Calculated properties

A pair made of a C-on-O substitution and a Cl-on-O substitution in β-Ga2O3 (charge +1, on the O site with 3 Ga at 1.84 to 1.94 Å, atom: C with 1 O at 1.61 Å and 3 Ga at 1.94 to 1.95 Å, part of the defect) was studied in HSE06 ΔSCF on r2SCAN geometries (remark: such values missed their lab check), where its C 1s BE shift referenced to the C_i defect with charge +4 equals -8.23 eV.
Within PBE0-D3(BJ)/SMD//B3LYP-D4 with no outer waters, the aqueous conversion of [La(C2H4NO2)(H2O)8]²⁺ (tricapped trigonal prismatic, singlet, ligand bound by 1 carboxyl O) to [La(C2H4NO2)(H2O)6]²⁺ (dodecahedral, singlet, ligand bound by 1 amine N and 1 carboxyl O) (balanced by liquid water; ligand, in any protonation state: glycinate) (remark: not checked against measurements) is found to have a standard Gibbs energy difference (products − reactants) at 25 °C of -10.4 kJ/mol.
Mo(CO)6 adsorbed on a full inhibitor layer of CF3COOH (bound by CF3COOH + OH* → C2O2F3* + H2O; 3.4 per nm²), less one molecule per cell, on amorphous SiO2 surface with an OH density of 4.1 nm⁻² (simulation cell cross-section 1.45 nm²) was studied in r2SCAN+rVV10 (remark: not checked against measurements; one patch of a glass that a learned potential made; the slab has a lower form), where its adsorption energy for molecular (undissociated) adsorption, negative if favorable equals -0.68 eV.
the CO2/α-Al2O3(0001) adsorption system, bare surface (molecular adsorption, coverage 0.73 nm⁻²) was studied in rev-vdW-DF2//r2SCAN+rVV10, where its adsorption energy, defined as E(adsorbate/surface) − E(surface) − E(free adsorbate) equals -1.38 eV.
Within r²SCAN, an O atom (bonded to 1 In and 4 Zn; 2.82 Å from the defect) at an O vacancy holding one H (charge -1; as H on metal; the missing O was bonded to 2 In and 2 Zn; nearest metals Zn at 1.8 Å, In at 2.0 Å, In at 2.3 Å, Zn at 2.4 Å and Zn at 3.3 Å) in amorphous In-Zn-O with In:Zn = 1:3 (remark: such values missed their lab check; a learned potential made the glass; it may ionize in a larger cell; metals trap two of the electrons, and in HSE06 such forms are almost never as stable as charge +1) is found to have an electric quadrupole coupling constant C_Q of the O-17 nucleus of 1.74 MHz and a quadrupolar asymmetry of 0.85.
Within GGA-PBEsol, the Al vacancy on Al-terminated L12 Al3Zr(110) (ideal bulk truncation, energetically most favorable termination) (remark: not checked against measurements) is found to have an effective formation energy at 300 °C relative to the stoichiometric bulk crystal of 0.41 eV.
the EI fragmentation Ni(CO)2(NH3) + e⁻ → [NH3]⁺ + Ni(CO)2 + 2e⁻ (gas phase) was studied in CCSD(T)//ωB97X-D3(BJ) (remark: not checked against measurements), where its Eth (thermochemical, 0 K) equals 11.21 eV.
the gas-phase reaction PF2 → PF + F was studied in CCSD(T)//PBE0-D3(BJ), where its bond strength as the dissociation enthalpy at T = 298 K equals 490.3 kJ/mol.
Within PBE0-D3(BJ)//ωB97X-D3(BJ), dissociative electron ionisation of an isolated PtBr2(CO) molecule giving neutral PtBr(CO), Br⁺ and 2 outgoing electrons (remark: not checked against measurements; includes a large, rough spin-orbit shift) is found to have an Eth (thermochemical, 0 K) of 13.96 eV.
gaseous WOF (name: fluorooxotungsten) was studied in ωB97M-V//ωB97X-D3(BJ), where its W 6s contribution to the orbital from which the electron is removed in vertical ionisation equals 52 %, its W 5d contribution to the orbital from which the electron is removed in vertical ionisation equals 32 %, its O 2p contribution to the orbital from which the electron is removed in vertical ionisation equals 9 %, its vacated-MO fraction outside the free atoms' occupied AO shells (vertical ionization) equals 5 % and its root-mean-square radius of the orbital emptied on vertical ionisation equals 1.6 Å.
Hf on Ga's site in zinc-blende GaAs (F-43m) (charge +1, no free-carrier scattering) was studied in PBEsol (partly with r2SCAN force constants) + T-matrix and Boltzmann transport (remark: the same calculation in r2SCAN missed its lab check on dopants that give free carriers; the defect's scattering is probably a little low; from a small supercell, whose images affect the defect strongly), where its defect concentration for a 10% reduction in lattice thermal conductivity at room temperature equals 4.5e+18 per cm³ and its defect concentration for a 50% reduction in lattice thermal conductivity at room temperature equals 1.1e+20 per cm³.
The band of the symmetric N-H stretch of NH2 bonded to Si (2 modes per cell) at the reacting site after the step N-MoF5* + NH3 → N-MoF4(NH2)* + HF (earlier: MoF6 binds at N-H and loses F as HF; one surface proton had also moved) on β-Si3N4(0001) (NH2: 6.0 nm⁻², NH: 6.0 nm⁻²) (supercell cross-section 1.5 nm²) was studied in GGA-PBEsol (remark: the product may have lower forms), where its average bond length for the stretching mode equals 1.022 Å.
A Si vacancy defect in hafnon (HfSiO4) (total magnetic moment 1 μB for q = -3 and 0 μB for q = -4, metastable configuration at q = -3) was studied in DD-r2SCAN (remark: one charge is never the lowest (negative U); an unsure charge correction; the carrier changes its orbital on the way; such barriers missed their lab check, and real ones can be far lower), where its Marcus-theory energy barrier to hole capture, initial charge -4 equals 0.64 eV.
Within r2SCAN+rVV10, the reaction CH3* → CH2* + H* (decomposition of an adsorbed fragment; the group's H moves to a surface N atom that is three or more bonds from its site, and its C atom bonds to a surface Ga atom that is two bonds from its site) at two bonded surface atoms (Ga-CH3 and N-H) on otherwise clean GaN(10-10) surface (periodic surface cell, 1.32 nm²) (remark: this method missed its lab check on barriers) is found to have an activation energy barrier (Ea) of 2.32 eV and an Ea,rev of 2.16 eV.
Within PBEsol on r2SCAN+rVV10 geometries, Nb in place of Li at the 180° domain wall on (11-20) in R3c LiNbO3 (the Y wall, charge +4, defect at (0.25, 0.25, 0.25) of the non-polar parent's rhombohedral cell, one defect per 82 Å² of wall) (remark: not checked against measurements; uncorrected for its images' field, which can attract the wall) is found to have an energy difference between the two domains (absolute value) of 0.003 eV.
Within transition-state theory on r2SCAN+rVV10, the reaction PH3(g) → PH2* + H* (dissociative adsorption; PH2 goes to the Si atom and H to the Ga atom) at the two atoms of one dimer (bare Si and bare Ga) on clean Si(001)-(2×1) (periodic surface cell, 2.36 nm²) (remark: this method missed its lab check on barriers) is found to have a log rate (base 10, s⁻¹ per free site) with the gas at 1 Torr as the initial state, at 400 °C of 2.6, a log rate (base 10, s⁻¹ per free site) with the gas at 1 Torr as the initial state, at 600 °C of 2.6, a log rate (base 10, s⁻¹ per free site) with the gas at 1 Torr as the initial state, at 800 °C of 2.7 and a log rate (base 10, s⁻¹ per free site) with the gas at 1 Torr as the initial state, at 1000 °C of 2.8.
The reaction Hf(OiPr)4 → C12H27HfO4* + H* (by C-H scission; Hf(OiPr)4 = tetraisopropoxohafnium) at a full inhibitor layer of acetylacetone (enol) (bound by Hacac → C5H7O2* + ½ H2; 2.7 per nm²) on Cu (111), bare (surface cell area 1.48 nm², p = 10 Pa) was studied in transition-state theory on r2SCAN+rVV10 (remark: not checked against measurements; an unconfirmed saddle; the inhibitors move aside, over an unknown barrier; with estimated vibrations), where its log10 of the forward prefactor in s⁻¹ at 250 °C, with the adsorbed state as the initial state equals 13.1 and its log10 of the first-order rate constant for reaction of the adsorbed species, in s⁻¹, at 250 °C equals 3.2.
A C atom (bonded to 3 H and Si; one of 3 alike) of intact adsorbed SiMe3(NMe2) on TiO2(001) (anatase, hydroxylated, terminal OH at 4.7 nm⁻²) (adsorbed at an areal density of 0.78/nm²) was studied in r2SCAN+rVV10 (remark: the real surface's full reconstruction is left out; at best metastable, as a reacted form is lower), where its C–H bond length equals 1.09 Å, its C–Si bond length equals 1.86 Å and its z − z(top heavy atom of the adsorbate-free surface) equals 1.6 Å.
Within RPBE//rev-vdW-DF2, an adlayer of RhCp on Rh(211) (cell cross-section 1.78 nm^2) (remark: not checked against measurements; a forced packing, past saturation) is found to have a mean reaction energy per adsorbate for forming the adlayer from Rh(s), CH4(g) and H2(g), at 5.1 nm⁻² of 7.25 eV.
Within r2SCAN+rVV10, Ni5/Ag(111) (most stable three-dimensional or standing geometry) is found to have a closest Ni···Ni contact within the cluster of 2.30 Å, a nearest-neighbor distance to a surface Ag atom of 2.54 Å, a cluster net charge from Bader analysis of 0.27 e, a net spin magnetisation of the cluster by Hirshfeld partitioning of 5.0 Bohr magnetons and an E_adh (vs. isolated cluster at its as-adsorbed geometry, positive if bound) of 6.33 eV.
Within RPBE//rev-vdW-DF2, Al(N(CH3)2)F adsorbed on Al-terminated Al3Ti(110) (remark: the same calculation in rev-vdW-DF2 missed its lab check) is found to have a formation energy (reference states: Al(s), CH4(g), NH3(g), HF(g), H2(g)) of -0.21 eV.
Within r²SCAN, Sb substituting for Pt at the (111) coherent twin boundary in Pt (#225) (remark: this method missed its lab check) is found to have a Δγ per 1% of sites (dilute random solution estimate) of -3.4 mJ/m².
Within HSE06 on r2SCAN geometries, a Ga atom (bonded to 4 O; 2.79 Å from the defect) at an O vacancy (charge +2; the missing O was bonded to 1 In, 1 Ga and 1 Zn; nearest metals In at 2.2 Å, Zn at 2.7 Å, Ga at 2.8 Å, Zn at 3.0 Å and Zn at 3.2 Å) in amorphous InGaZnO4 of low density (5.24 g/cm³) (remark: such values missed their lab check; a learned potential made the glass) is found to have a ⁷¹Ga quadrupolar coupling constant C_Q of 30.1 MHz.
Within harmonic transition-state theory on rev-vdW-DF2, BH2OC(CH3)(CHC(CH3)(O))* → acac* + BH2* on Ru(0001) (acac: acetylacetonate) (remark: this method missed its lab check on barriers) is found to have a log10 of the rate constant of the forward reaction in s⁻¹ at 200 °C of 2.7, a log10 of the rate constant of the forward reaction in s⁻¹ at 300 °C of 4.5, a log10 of the rate constant of the forward reaction in s⁻¹ at 400 °C of 5.8, a log10 of the reverse rate coefficient in s⁻¹ per surface site at 300 °C, for unit coverages of the reacting species of 7.8 and a base-10 logarithm of the reactive sticking coefficient at 300 °C of 0.0.